DFT results

Compound; Space group; Method; Result; experiment
WReB2; Amm2; r²SCAN; volume 10.2 Å³/atom; -
CsZnSb; P63/mmc; HSEsol; formation energy per atom -0.46 eV per atom; -
CuV4S8; F-43m, no. 216; r²SCAN; "maximum local magnetic moment 1.29 μB; saturation magnetisation μ_0M_s 0.27 T; spin polarization ratio at the Fermi energy (absolute value) 81 %; ferromagnetic stabilization energy relative to the lowest competing magnetic order 5 meV per magnetic atom"; -
Cs4MgI6; Im-3m, no. 229; r2SCAN+rVV10; "mass per unit volume 3.57 g/cm³; energy relative to the most stable decomposition products 87 meV atom⁻¹; E_coh 2.81 eV per atom"; -
Mn2Co2B; Ibam, no. 72; r²SCAN; "maximum local magnetic moment 3.40 μB; saturation magnetisation μ_0M_s 0.00 T; spin polarization ratio at the Fermi energy (absolute value) 0.0 %; ferromagnetic stabilization energy relative to the lowest competing magnetic order -8 meV per magnetic atom"; -
Ti4TcSi3; I4/mcm, no. 140; r²SCAN; "mass per unit volume 5.23 g/cm³; E_coh 5.71 eV per atom; density of states at the Fermi energy 0.421 per eV per atom"; -
ScPd; Pm-3m; PBE; "mass per unit volume 6.90 g/cm³; energy relative to the most stable decomposition products -66 meV atom⁻¹; E_coh 4.81 eV per atom; density of states at the Fermi energy 0.68 per eV per atom"; -
MoIBr3; P21/m, no. 11; r2SCAN+rVV10; "mass per unit volume 4.78 g/cm³; energy relative to the most stable decomposition products 29 meV atom⁻¹; E_coh 2.97 eV per atom"; -
KAgAu2Se2; C2/c, no. 15; HSE06; formation energy per atom -0.52 eV per atom; -
Mn2TlSbSe; I4mm; r²SCAN; volume 26.7 Å³/atom; -
BaCdSi4S10; I-4, no. 82; HSE06; theoretical minimum vertical gap between the valence and conduction bands 4.08 eV; -
Li4Pt2PbSi; I-42d, no. 122; r²SCAN; volume 14.7 Å³/atom; -
V2RuRh; Pmmm, no. 47; r²SCAN; "mass per unit volume 9.42 g/cm³; energy relative to the most stable decomposition products 0 meV atom⁻¹; E_coh 5.65 eV per atom; density of states at the Fermi energy 0.47 per eV per atom"; -
CsK2Zn3As3; Cm, no. 8; HSEsol; formation energy per atom -0.52 eV per atom; -
Sc2MnRh5B2; P4/mbm; r²SCAN; "mass per unit volume 8.53 g/cm³; energy relative to the most stable decomposition products -64 meV atom⁻¹; E_coh 5.94 eV per atom; density of states at the Fermi energy 0.36 per eV per atom"; -
Cs2AgBiF6; Fm-3m, no. 225; HSE06; total magnetic moment per atom 0.00 Bohr magnetons per atom; -
KBaRuH7; P-421m; PBEsol; total magnetic moment per atom 0.00 Bohr magnetons per atom; -
LaGaN2; I-42d, no. 122; r2SCANh; theoretical bandgap 2.98 eV; -
ThNiC; P42/mmc; r²SCAN; "shear modulus of elasticity 43 GPa; Young's modulus of elasticity 118 GPa"; -
Na3Ca(SO4)2F; Fmm2, no. 42; PBEsol; formation energy per atom -2.13 eV per atom; -
KCu3O4; P4/mmm, no. 123; a learned potential, on a structure that the potential relaxed and DFT didn't; "volume of the MLFF-optimized structure without DFT optimization 14.17 Å³/atom; energy of formation ΔEf from a machine-learned interatomic potential at the geometry optimized with that potential rather than DFT -0.906 eV per atom; ΔE_MLIP vs. competing phases (MLIP-relaxed, not DFT-relaxed) 43 meV atom⁻¹"; -
Co2NiB3; P21/m, no. 11; PBE; total magnetic moment per atom 0.00 Bohr magnetons per atom; -
Ba2CuTeO6; I4/mmm; r2SCAN+rVV10; "mass per unit volume 6.95 g/cm³; energy relative to the most stable decomposition products -27 meV atom⁻¹; E_coh 4.90 eV per atom"; -
Ca4Mn2RuO9; P1, no. 1; HSE06; Heyd–Scuseria–Ernzerhof (HSE06) energy gap Eg 1.60 eV; -
Ta2O5; I-4m2, no. 119; r²SCAN; r2SCAN-calculated ε_inf 4.68; Ta2O5 (phase not stated): electronic permittivity = 4.84 (from refractive index squared)
Rb7Mn2F11; I4/mmm, no. 139; r2SCAN+U; theoretical bandgap 3.71 eV; -
Sr2HfGeO6; I4/m, no. 87; r²SCAN; volume 12.3 Å³/atom; -
Na2HgO2; I4/mmm, no. 139; PBE; "mass per unit volume 5.72 g/cm³; energy relative to the most stable decomposition products -173 meV atom⁻¹; E_coh 2.80 eV per atom"; -
La3Co11Si4; P-62m; PBE; volume 14.5 Å³/atom; -
NaCu3S2; Cmme; HSE06; "theoretical minimum vertical gap between the valence and conduction bands 1.46 eV; mass per unit volume 4.61 g/cm³"; -
Al3BN4; I-42m, no. 121; HSE06; theoretical minimum vertical gap between the valence and conduction bands 4.25 eV; -
Na2GeCl6; Fm-3m, no. 225; r2SCAN+rVV10; "mass per unit volume 2.60 g/cm³; energy relative to the most stable decomposition products 138 meV atom⁻¹; E_coh 3.04 eV per atom"; -